Calculated properties

* orthorhombic P2S (space group Imm2): r²SCAN magnetic moment per atom 0.00 Bohr magnetons per atom
* LiCoF4 (space group Cmmm): r²SCAN magnetic moment per atom 0.00 Bohr magnetons per atom
* RbTlI2Br2 (space group I4mm): r²SCAN magnetic moment per atom 0.00 Bohr magnetons per atom
* PtGaAl (space group F-43m): PBE magnetic moment per atom 0.00 Bohr magnetons per atom